DFT results

hydroxylated monoclinic (-111) HfO<sub>2</sub> with surface densities of 2.3 × 10¹⁴ cm⁻² terminal OH, 2.3 × 10¹⁴ cm⁻² bridging OH and 2.3 × 10¹⁴ cm⁻² H<sub>2</sub>O, S atom (bonded to H and C, and to Hf of the surface) of intact adsorbed EtSH, 0.76 nm⁻² coverage by r2SCAN ΔSCF on r2SCAN+rVV10 geometries (remark: not checked against measurements) -> core-level S 2p3/2 binding-energy shift (relative to S bonded to H and C in gaseous EtSH) -0.46 eV, initial-state part of the S 2p3/2 shift (relative to S bonded to H and C in gaseous EtSH) 1.08 eV, final-state (screening) part of the S 2p3/2 shift (relative to S bonded to H and C in gaseous EtSH) -1.54 eV
pristine (-111) facet of m-ZrO<sub>2</sub>, S atom (bonded to 6 F) of intact adsorbed SF6, 0.75 nm⁻² coverage by r2SCAN ΔSCF on r2SCAN+rVV10 geometries (remark: not checked against measurements; less sure, as electrons probably drifted into a level that the hole pulls down; functionals disagree widely) -> core-level S 2p3/2 binding-energy shift (relative to S bonded to 6 F in gaseous SF6) -1.42 eV, final-state (screening) part of the S 2p3/2 shift (relative to S bonded to 6 F in gaseous SF6) -2.17 eV
clean Cu(100) surface, S atom (bonded to H and C, and to 2 Cu of the surface) of intact adsorbed EtSH, 0.99 nm⁻² coverage by RPBE ΔSCF on r2SCAN+rVV10 geometries (remark: not checked against measurements) -> core-level S 2p3/2 binding-energy shift (relative to S bonded to H and C in gaseous EtSH, after adding the adsorbate-free surface's work function) -0.81 eV
silylated SiO<sub>2</sub> (α-cristobalite, (101) face) with 2.4 –OSi(CH₃)₃ and 2.4 residual OH per nm², S atom (in a molecule with no bond to the surface; bonded to 3 O and C) of intact adsorbed MeSO3H, 0.61 nm⁻² coverage by HSE06 ΔSCF on r2SCAN+rVV10 geometries (remark: not checked against measurements; one of several forms of this termination) -> core-level S 2p3/2 binding-energy shift (relative to S bonded to 3 O and C in gaseous MeSO3H) -1.16 eV